Simulation summary

r²SCAN predicts that ThNi9Si4 in Ima2 has a calculated density of 8.39 g/cm³, a cohesive energy per atom of 5.28 eV atom⁻¹ and a DOS at the Fermi level of 0.69 per eV per atom.

vdW-DF3-opt2 gives α-HgI2 a calculated density of 6.28 g/cm³ and a decomposition energy ΔE_d (compound minus competing phases) of -51 meV per atom. Experiment gives it a density of 6.4 g/cm³ (300 K).